Calculated properties

crystal	space group	method	result
VW$_2$Al	P4$_2$/mmc	DFT-r2SCAN	V-site V$_{zz}$ 2.60 ×10²¹ V/m²; V-site field-gradient asymmetry parameter 0.00; magnitude of the V quadrupole coupling constant 3.27 MHz; highest nuclear quadrupole resonance frequency of vanadium 0.701 MHz; W-site V$_{zz}$ 9.70 ×10²¹ V/m²; W-site field-gradient asymmetry parameter 0.87
Sr$_2$Ag$_3$InSn$_4$	P$\bar{4}$m2	DFT-r2SCAN	Sr-site V$_{zz}$ 2.39 ×10²¹ V/m²; Sr-site field-gradient asymmetry parameter 0.48; magnitude of the Sr quadrupole coupling constant 17.6 MHz; highest nuclear quadrupole resonance frequency of strontium 2.88 MHz; In-site V$_{zz}$ -5.69 ×10²¹ V/m²; In-site field-gradient asymmetry parameter 0.00
Rb$_2$MnCl$_6$	Fm$\bar{3}$m	r2SCAN+U+rVV10	Rb-site V$_{zz}$ 0.00 ×10²¹ V/m²; Mn-site V$_{zz}$ -0.011 ×10²¹ V/m²; Mn-site field-gradient asymmetry parameter 0.00; magnitude of the Mn quadrupole coupling constant 0.088 MHz; highest nuclear quadrupole resonance frequency of manganese 0.026 MHz; Cl-site V$_{zz}$ 19.4 ×10²¹ V/m²
YPt$_2$Ga$_2$	P4/nmm	DFT-r2SCAN	Y-site V$_{zz}$ 4.94 ×10²¹ V/m²; Y-site field-gradient asymmetry parameter 0.00
Pd$_6$Cu$_5$Si	Cmmm	DFT-r2SCAN	Si-site V$_{zz}$ -0.76 ×10²¹ V/m²; Si-site field-gradient asymmetry parameter 0.73
Ba$_3$InAlSn$_2$	Imm2	DFT-r2SCAN	In-site V$_{zz}$ -7.02 ×10²¹ V/m²; In-site field-gradient asymmetry parameter 0.03; magnitude of the In quadrupole coupling constant 131 MHz; highest nuclear quadrupole resonance frequency of indium 21.8 MHz; Al-site V$_{zz}$ -0.81 ×10²¹ V/m²; Al-site field-gradient asymmetry parameter 0.16
KTaP2O6(P2O7)	P212121	DFT-r2SCAN	K-site V$_{zz}$ -1.51 ×10²¹ V/m²; K-site field-gradient asymmetry parameter 0.31; magnitude of the K quadrupole coupling constant 2.21 MHz; highest nuclear quadrupole resonance frequency of potassium 1.12 MHz; Ta-site V$_{zz}$ -3.97 ×10²¹ V/m²; Ta-site field-gradient asymmetry parameter 0.31
Cd(IO$_3$)F	P2$_1$2$_1$2$_1$	DFT-r2SCAN	F-site V$_{zz}$ 2.56 ×10²¹ V/m²; F-site field-gradient asymmetry parameter 0.10
Mn$_2$Pt$_6$B	Fm$\bar{3}$m	DFT-r2SCAN	Mn-site V$_{zz}$ 0.00 ×10²¹ V/m²; B-site V$_{zz}$ 0.00 ×10²¹ V/m²
Zr6Sn2Si	P-62m	DFT-r2SCAN	Sn-site V$_{zz}$ 11.9 ×10²¹ V/m²; Sn-site field-gradient asymmetry parameter 0.00; Si-site V$_{zz}$ -2.15 ×10²¹ V/m²; Si-site field-gradient asymmetry parameter 0.00
Cu3DyBa2O7	Pmmm	DFT-r2SCAN	Ba-site V$_{zz}$ 10.6 ×10²¹ V/m²; Ba-site field-gradient asymmetry parameter 0.97; magnitude of the Ba quadrupole coupling constant 60.3 MHz; highest nuclear quadrupole resonance frequency of barium 34.5 MHz
Bi3PoCl7	P3m1	r2SCAN+rVV10	Bi-site V$_{zz}$ -60.4 ×10²¹ V/m²; Bi-site field-gradient asymmetry parameter 0.01; magnitude of the Bi quadrupole coupling constant 616 MHz; highest nuclear quadrupole resonance frequency of bismuth 103 MHz; Po-site V$_{zz}$ 32.8 ×10²¹ V/m²; Po-site field-gradient asymmetry parameter 0.00
AgScTe$_2$	P2/m	r2SCAN+rVV10	Ag-site V$_{zz}$ -3.80 ×10²¹ V/m²; Ag-site field-gradient asymmetry parameter 0.49
C$_{13}$H$_{16}$FNO	P2$_1$	r2SCAN+rVV10	O-site V$_{zz}$ -14.4 ×10²¹ V/m²; O-site field-gradient asymmetry parameter 0.40; magnitude of the O quadrupole coupling constant 8.93 MHz; highest nuclear quadrupole resonance frequency of oxygen 2.60 MHz; N-site V$_{zz}$ -7.04 ×10²¹ V/m²; N-site field-gradient asymmetry parameter 0.25
Bi$_2$MnTiO$_6$	R3	r2SCAN+U	Mn-site V$_{zz}$ 3.19 ×10²¹ V/m²; Mn-site field-gradient asymmetry parameter 0.00; magnitude of the Mn quadrupole coupling constant 25.4 MHz; highest nuclear quadrupole resonance frequency of manganese 7.63 MHz; Ti-site V$_{zz}$ 2.86 ×10²¹ V/m²; Ti-site field-gradient asymmetry parameter 0.00
BaCaMgTe$_3$	Cmcm	r2SCAN+rVV10	Ba-site V$_{zz}$ -3.84 ×10²¹ V/m²; Ba-site field-gradient asymmetry parameter 0.34; magnitude of the Ba quadrupole coupling constant 21.9 MHz; highest nuclear quadrupole resonance frequency of barium 11.2 MHz; Ca-site V$_{zz}$ 0.157 ×10²¹ V/m²; Ca-site field-gradient asymmetry parameter 0.73
Y$_7$SiSe$_5$	Cmcm	DFT-r2SCAN	Si-site V$_{zz}$ 2.81 ×10²¹ V/m²; Si-site field-gradient asymmetry parameter 0.95
Y$_3$Rh$_8$Bi	R3m	DFT-r2SCAN	Bi-site V$_{zz}$ -2.26 ×10²¹ V/m²; Bi-site field-gradient asymmetry parameter 0.00; magnitude of the Bi quadrupole coupling constant 23.1 MHz; highest nuclear quadrupole resonance frequency of bismuth 3.84 MHz
CaLa$_2$Mn$_3$O$_9$	P$\bar{3}$c1	r2SCAN+U	Ca-site V$_{zz}$ 2.69 ×10²¹ V/m²; Ca-site field-gradient asymmetry parameter 0.00; magnitude of the Ca quadrupole coupling constant 2.65 MHz; highest nuclear quadrupole resonance frequency of calcium 0.568 MHz; La-site V$_{zz}$ 5.86 ×10²¹ V/m²; La-site field-gradient asymmetry parameter 0.00
La$_3$Cu$_2$Zn$_2$P$_4$	P$\bar{3}$m1	DFT-r2SCAN	Cu-site V$_{zz}$ 3.60 ×10²¹ V/m²; Cu-site field-gradient asymmetry parameter 0.00; magnitude of the Cu quadrupole coupling constant 19.2 MHz; highest nuclear quadrupole resonance frequency of copper 9.59 MHz; Zn-site V$_{zz}$ 1.19 ×10²¹ V/m²; Zn-site field-gradient asymmetry parameter 0.00
FePd	Pmma	DFT-r2SCAN	Fe-site V$_{zz}$ -4.02 ×10²¹ V/m²; Fe-site field-gradient asymmetry parameter 0.43; Pd-site V$_{zz}$ -1.80 ×10²¹ V/m²; Pd-site field-gradient asymmetry parameter 0.85; magnitude of the Pd quadrupole coupling constant 28.7 MHz; highest nuclear quadrupole resonance frequency of palladium 7.79 MHz
K3Na3CaI8	R-3m	r2SCAN+rVV10	K-site V$_{zz}$ -0.69 ×10²¹ V/m²; K-site field-gradient asymmetry parameter 0.09; magnitude of the K quadrupole coupling constant 0.999 MHz; highest nuclear quadrupole resonance frequency of potassium 0.500 MHz; Na-site V$_{zz}$ 0.078 ×10²¹ V/m²; Na-site field-gradient asymmetry parameter 0.07
CaCdAsH	R$\bar{3}$m	DFT-r2SCAN	H-site V$_{zz}$ 0.29 ×10²¹ V/m²; H-site field-gradient asymmetry parameter 0.00; magnitude of the H quadrupole coupling constant 0.020 MHz; highest nuclear quadrupole resonance frequency of hydrogen 0.015 MHz
MnNiSi$_2$	P2$_1$	DFT-r2SCAN	Mn-site V$_{zz}$ 1.20 ×10²¹ V/m²; Mn-site field-gradient asymmetry parameter 0.65; magnitude of the Mn quadrupole coupling constant 9.57 MHz; highest nuclear quadrupole resonance frequency of manganese 2.68 MHz; Ni-site V$_{zz}$ 2.09 ×10²¹ V/m²; Ni-site field-gradient asymmetry parameter 0.31
RbMnSbCl$_6$	P312	r2SCAN+U+rVV10	Rb-site V$_{zz}$ -1.71 ×10²¹ V/m²; Rb-site field-gradient asymmetry parameter 0.00; magnitude of the Rb quadrupole coupling constant 5.52 MHz; highest nuclear quadrupole resonance frequency of rubidium 2.76 MHz; Mn-site V$_{zz}$ -0.155 ×10²¹ V/m²; Mn-site field-gradient asymmetry parameter 0.00
Ni2TiS3	P21/m	r2SCAN+rVV10	Ti-site V$_{zz}$ -2.50 ×10²¹ V/m²; Ti-site field-gradient asymmetry parameter 0.62; magnitude of the Ti quadrupole coupling constant 14.9 MHz; highest nuclear quadrupole resonance frequency of titanium 3.07 MHz
Ga$_2$TeS$_4$	I4/m	r2SCAN+rVV10	Ga-site V$_{zz}$ -2.93 ×10²¹ V/m²; Ga-site field-gradient asymmetry parameter 0.00; magnitude of the Ga quadrupole coupling constant 12.1 MHz; highest nuclear quadrupole resonance frequency of gallium 6.06 MHz; Te-site V$_{zz}$ -139 ×10²¹ V/m²; Te-site field-gradient asymmetry parameter 0.00
ScNi$_2$Al	P6$_3$/mmc	DFT-r2SCAN	Sc-site V$_{zz}$ 5.43 ×10²¹ V/m²; Sc-site field-gradient asymmetry parameter 0.00; magnitude of the Sc quadrupole coupling constant 28.9 MHz; highest nuclear quadrupole resonance frequency of scandium 6.19 MHz; Ni-site V$_{zz}$ -2.26 ×10²¹ V/m²; Ni-site field-gradient asymmetry parameter 0.00
Na3LaU2Te6	C2/m	r2SCAN+rVV10	La-site V$_{zz}$ 1.48 ×10²¹ V/m²; La-site field-gradient asymmetry parameter 0.08; magnitude of the La quadrupole coupling constant 7.36 MHz; highest nuclear quadrupole resonance frequency of lanthanum 1.58 MHz
MnFeSn4	I422	DFT-r2SCAN	Sn-site V$_{zz}$ -13.7 ×10²¹ V/m²; Sn-site field-gradient asymmetry parameter 0.20
Sn$_4$BiSb$_3$	Pm$\bar{3}$m	r2SCAN+rVV10	Bi-site V$_{zz}$ 0.00 ×10²¹ V/m²; Sb-site V$_{zz}$ -1.05 ×10²¹ V/m²; Sb-site field-gradient asymmetry parameter 0.00; magnitude of the Sb quadrupole coupling constant 13.7 MHz; highest nuclear quadrupole resonance frequency of antimony 4.12 MHz
CrRh$_4$ZnGa$_2$	P4/mmm	DFT-r2SCAN	Zn-site V$_{zz}$ -0.15 ×10²¹ V/m²; Zn-site field-gradient asymmetry parameter 0.79; magnitude of the Zn quadrupole coupling constant 0.429 MHz; highest nuclear quadrupole resonance frequency of zinc 0.117 MHz